DFT results

hexagonal La2O3 (P-3m1), Hf on La's site next to interstitial H, charge -1, spin 1/2, about Cs symmetry, nucleus: La with 7 O at 2.32 to 2.79 Å, 3.86 Å from the atom with the most spin, mean of 2 alike / HSE06 (remark: hardly checked against measurements for such a metal; a lower, rearranged state exists; the cell is far too small for this state; the orbital term is left out, and may be large; the isotropic part lacks core polarization) / ¹³⁹La Fermi contact hyperfine coupling: 21.2 MHz / b(¹³⁹La) (A∥ = a_iso + 2b): -0.39 MHz
reaction Ru(dmbd)(CO)3* → Ru(dmbd)(CO)2* + CO* on Al-terminated RuAl(100) precovered with 22.3 Ru per nm², 1.61 nm² cell, dmbd: 2,3-dimethylbutadiene / rev-vdW-DF2 (remark: this method missed its lab check on clean surfaces' barriers; the search may have missed a lower arrangement of the layer; it binds differently on the clean surface) / change in transition-state energy from the clean surface, with both energies relative to the gas: -4.68 eV
amorphous Ga-Zn oxide (Ga:Zn = 5:1), Zn atom (bonded to 4 O at 1.92 to 2.24 Å), defect-free, quenched sample 4 / LAK on r²SCAN geometries (remark: such values missed their lab check; a learned potential made the glass; the sign means little, as η is near 1) / C_Q (e²qQ/h) of ⁶⁷Zn: -20.5 MHz
a free-standing (101) film of 5 cation layers cut from tetragonal (P42/nmc) Hf0.5Zr0.5O2, indexed on a 3.6 × 3.6 × 5.2 Å cell, Hf and Zr in alternate planes, with 1 HCl taken up on each face per 45 Å² cell / PBEsol on r²SCAN+rVV10 geometries (remark: not checked against measurements; the bare film is only metastable) / average adsorption energy E_ads per HCl molecule, referenced to the clean slab (negative if favourable): -1.921 eV
short-circuited Mo(110)/Hf0.5Zr0.5O2(001)/Mo(110) capacitor with a polar Pca2_1 film, 8 cation planes thick, ordered alloy, bcc Mo strained to fit the film, abrupt single-domain model, polarization counted from cubic fluorite, with Zn in place of all the outermost cations and 1 O removed for each outermost cation at its top interface, polarized toward the top interface / LDA on r²SCAN+rVV10 geometries (remark: not checked against measurements; the film became distorted at an interface) / Δ(E_CBM − EF) at the top interface relative to the stoichiometric termination: 0.19 eV
amorphous In-Zn-O with In:Zn = 1:5, In atom (bonded to 6 O; 3.48 Å from the defect) at an O vacancy holding two H (charge 0; as two H on metals; the missing O was bonded to 4 Zn; nearest metals Zn at 1.7 Å, Zn at 2.0 Å, Zn at 2.1 Å, Zn at 2.6 Å and In at 3.1 Å) / r2SCAN (remark: such values missed their lab check, which had only other elements; a learned potential made the glass) / indium-115 quadrupolar coupling C_Q: 117 MHz / electric field gradient asymmetry parameter: 0.64
silicon (100)-(2×1) with a single bromine on each dimer atom, etch step (*Si)2SiBr2 + HBr(g) → (*Si)SiBr3 + *SiH (HBr breaking the Si-Si back bond; once the site has reacted with 1 Br2), surface area of 1.18 nm² per cell / r²SCAN+rVV10 (remark: this method missed its lab check on barriers; a higher saddle may lie on the way; a lower path may exist; includes the strain of a crowded layer; one ligand starts as a bridge to another atom; other bonds change too; the saddle covers only a later part of the step; the saddle covers only part of the step) / activation energy of the reverse reaction: 1.86 eV
InGaZnO4 (P2/m), Li on Zn's site next to W on In's site, Ga and Zn ordered in rows, charge 0, spin 1, on the In site with 6 O at a mean 2.19 Å, about C1 symmetry, nucleus: W with 6 O at 1.98 to 2.13 Å, part of the defect and with the most spin / PBEsol on HSE06 geometries (remark: sensitive to the k-mesh) / Voronoi spin population of the atom: 1.302 electrons
fourth transition state in the aqueous cleavage of the Si-C bond of SiF3-C(SiH3)3 (a cluster model of SiC or SiCO) by F⁻, 3 further explicit waters, etchant at 1 mol/L, associative path; at this point: 3 H transfers / ωB97M-V/SMD//B3LYP-D4 / IAO partial charge of the central Si: 2.08 e / IAO charge on the leaving C: -1.52 e
Ge, (S_{Ge}–Ga_{Ge}) defect complex, at the measured lattice, charge 0, spin 1/2, about C3v symmetry, nucleus: Ge with 4 Ge at 2.45 Å, 7.94 Å from the atom with the most spin, mean of 6 alike / r²SCAN on HSE06 geometries (remark: the cell is far too small for this state; sensitive to the k-mesh; the isotropic part lacks core polarization) / isotropic component of the germanium-73 hyperfine tensor: -12.9 MHz / uniaxial part (A∥ − A_iso)/2 of the Ge-73 hyperfine tensor: -0.28 MHz
IrSi (Pnma), Be hopping between interstitial positions, short axis b, intermediate axis a, long axis c / RPBE on r²SCAN geometries (remark: not checked against measurements) / barrier to long-range 3D migration: 1.56 eV / solution energy at the highest saddle point, relative to bulk Be: 1.43 eV
P on Ge's site with added H near the interface of pseudomorphic Si0.5Ge0.5 on Si(001), 3.5 Å from interface 1 on the Si0.5Ge0.5 side / HSE06 (remark: one site in one model; this method missed its lab check) / isotropic Ge-73 hyperfine coupling constant of the atom with the largest spin density, charge state +1: -41.1 MHz
the gas-phase ligand exchange NbH2Cl3 + BH3 → NbH3Cl2 + BH2Cl / ωB97X-D3(BJ) / length of the new niobium–hydrogen bond in the first reaction product: 1.70 Å / MBO(Nb–H) for the new bond in the first product: 0.94 / charge on Nb in the first product from Hirshfeld population analysis: 0.62 e
a 4-atom Ir cluster on bare monoclinic ZrO2(-111), lowest flat-lying form / r²SCAN+rVV10 / shortest Ir-Ir bond length in the cluster: 2.33 Å / closest contact with a surface O atom: 2.00 Å / cluster charge by Bader (QTAIM) partitioning: 0.01 e / net Hirshfeld spin moment of the cluster: 1.9 Bohr magnetons / E_adh (vs. isolated cluster at its as-adsorbed geometry, positive if bound): 6.14 eV
alpha-quartz SiO2, (Li_{i}–Ga_{Si}) defect complex, charge -1, spin 1/2, about C1 symmetry, nucleus: Ga with 4 O at 1.85 to 2.11 Å, part of the defect and with the most spin / PBEsol on HSE06 geometries (remark: this charge is never the stable one; the isotropic part lacks core polarization) / Fermi contact term for ⁶⁹Ga: 3723 MHz / axial hyperfine coupling constant b of ⁶⁹Ga (with A∥ = a + 2b): 45.3 MHz
first TS of Al-O cleavage (Al2O3 cluster model AlCl2(H2O)-OAl(OH)2(H2O), etchant HF with H3O⁺, aqueous), 3 further explicit waters, etchant at 1 mol/L, its parts already together, a path on which the metal first binds the new group; at this point: Al-F forms and H transfer / B3LYP-D4/C-PCM / Al–O distance to the leaving group: 1.793 Å / magnitude of the imaginary vibrational frequency: 162 cm-1 / Al···F distance for the bond being formed: 2.543 Å / ∠(forming bond, bond to LG): 79 degrees
an N vacancy near the interface of Si3N4 on GaN(1-100), 3.5 Å into the amorphous Si3N4 from interface 2, at a site bonded to 3 Si / TASK (remark: one site in one model; the defect moves or rebonds away from this site; the same calculation in HSE06 missed its lab check) / (+1/-1) charge transition level above the VBM of GaN: 2.79 eV
amorphous In-Ga-Zn-O (In:Ga:Zn = 1:2:1), In atom (bonded to 5 O and 1 H; to 5 O without the defect; 1.95 Å from the defect) at an O vacancy holding one H (charge -1; as H on metal; the missing O was bonded to 1 In and 2 Ga; nearest metals Ga at 1.9 Å, In at 2.0 Å, Ga at 2.5 Å, Zn at 2.7 Å and In at 3.1 Å) / r2SCAN (remark: not checked against measurements; a learned potential made the glass; metals trap two of the electrons, and in HSE06 such forms are almost never as stable as charge +1; includes a lasting rearrangement of the glass; without the cell's charged background, about 0.2 eV higher per unit of positive charge; with the core hole its sign may differ) / initial-state chemical shift of the In 1s binding energy from its mean in the defect-free film: 0.69 eV / In 1s binding energy shift without final-state effects, relative to the same atom in the absence of the defect: 0.29 eV
fluorinated α-Al2O3(0001) slab with 15.3 nm⁻² bridging F, recoil ejection of AlF3 from the surface, outward normal recoil on the AlF3 moiety as a whole, bridging ligands shared with neighbours included, surface coordination 3 Al-O/3 F-Al, Al 0.84 Å down from the highest atom, 1.37 nm² surface cell, 0 K / r²SCAN molecular dynamics (remark: not checked against measurements; may be off, as the trajectory didn't conserve energy well; the threshold for a recoil of one of its atoms alone could be quite different) / threshold recoil energy Eth: 6.40 eV / threshold recoil energy divided by the unrelaxed removal energy: 0.70
amorphous In-Ga-Zn-O (In:Ga:Zn = 4:2:3), O atom (neighbours Zn at 1.91 Å (which has 4 O), Zn at 1.97 Å (4 O), In at 2.15 Å (5 O), In at 2.36 Å (6 O); 2.5 Å from the defect) at an O vacancy with one H 3.5 Å away (charge 0; as H on metal; the missing O was bonded to 1 In, 1 Ga and 2 Zn; the metals nearest to the vacant site are In at 1.7 Å, In at 2.2 Å, In at 2.3 Å, Zn at 2.9 Å and Ga at 3.4 Å) / r2SCAN (remark: a learned potential made the glass; this form is never the stable one in HSE06) / s-projected atomic spin population (PAW sphere): 0.003 electrons / p-projected spin density integrated over the atomic PAW sphere: 0.041 electrons
reactant complex of the gas-phase abstraction Sc(Me-amd)Cp2 + CH3 → Sc(CH3NC(CH2)NCH3)Cp2 + CH4, doublet; Me-amd: N,N'-dimethylacetamidinate / ωB97X-D3(BJ) / S − ΣS(free reactants) at 298 K, 1 bar: -110.1 J/(mol K) / Hirshfeld charge of the first reactant fragment: -0.02 e / net unpaired spin population on the atoms from the first reactant: 0.03
HF_ads → F_ads + H_ads on the (111) surface of platinum / rev-vdW-DF2 (remark: this method missed its lab check) / activation energy (Ea) relative to the adsorbed reactant state: 0.75 eV / saddle-point energy with respect to the gaseous reactant: 0.58 eV
nitrided 4H-SiC/SiO2 stack with (0001) and (000-1) interfaces, O atom (bonded to 2 Si at 1.63 to 1.64 Å with an angle of 127°; 2.4 Å from the defect's centre; 2.3 Å into the amorphous SiO2 from the interface at the C face (000-1) of 4H-SiC) at an O vacancy (charge 0; 1.5 Å into the amorphous SiO2 from the interface at the C face (000-1) of 4H-SiC) in a stack / r²SCAN ΔSCF on HSE06 geometries (remark: atoms' shifts narrowly missed their lab check; one small model of the interface) / O 1s CLS vs. mean BE inside defect-free a-SiO2: -0.41 eV
initially bare amorphous HfO2 surface at an adsorbed HBr coverage of 5.0 nm⁻², removal of one surface atom as HfBr4(g), surface area of 1.20 nm² per cell / r²SCAN+rVV10 (remark: not checked against measurements; a rebuilt layer, which a real surface needn't reach; an upper bound; one patch of a glass that a learned potential made) / lowest-energy removal cost among the sites examined, any ligands taken off the surface: 4.81 eV